DFT results

ZnCd3S4 in P-43m (pressurized to 1.5 GPa) was studied in DFT-LDA, where its frequency of the lowest Γ-point optical mode (negative values denote imaginary frequencies) equals 52.51 1/cm.

CoGeH3 in Cmcm (at 4 GPa) was studied in DFT-LDA, where its density of states N(E) averaged over approximately E_F ± 0.2 eV equals 0.280 states/eV per atom.

VLu3O7 in C2221 was studied in PBE+U, where its largest local magnetic moment (spin contribution) equals 0.000 μ_B.

Within MACE-MPA-0 (machine-learned potential), Zn2MgCd3O6 in P31m (uniaxial strain ∥ [11-20]: -0.5%) (remark: without LO-TO splitting) is found to have a highest-frequency Γ mode without LO–TO splitting of 524 1/cm.

Within GGA-PBEsol, Nb2Ta2CN3 in I4/mmm (pressurized to 10 GPa) is found to have a cell volume per atom of 10.3 Å3/atom.

InAuLu6 in Pm-3 was studied in GGA-PBE, where its crystal density equals 10.89 g/cc, its average distance from each atom to its closest neighbor equals 3.040 Å, its cell length a equals 5.921 Å and its avg. NN distance at the In site (12 neighbors) equals 3.312 Å.

Within PBE+D3(BJ), SnZrHfS6 in P3m1 is found to have a cell length a of 3.633 Å, a unit-cell parameter c of 17.25 Å, a crystal density of 4.890 g/cc, an average distance from each atom to its closest neighbor of 2.558 Å, a smallest first-neighbour distance of zirconium of 2.554 Å and a largest Zr–ligand distance in the first coordination shell of 2.555 Å.

Within DFT-LDA, Nb2AsP in Imm2 ((001) in-plane biaxial strain of -0.75%) is found to have a cell volume per atom of 15.9 Å3/atom.

Within SCAN, ZrAl2SrO6 in P4/mmm is found to have a cell volume per atom of 10.0 Å3/atom.

Within GGA-PBEsol, NiAlW4 in R-3m is found to have a density of states N(E) averaged over approximately E_F ± 0.2 eV of 0.508 states/eV per atom.

Within HSE06@PBE, MgSn3O4 in Pm (at 2 GPa) is found to have a computed E_gap of 1.52 eV.

Within GLLB-SC, tetragonal ZrSrO3 (remark: doubtful) is found to have a direction-averaged hole mass m_h (harmonic mean) of 2.973 m₀.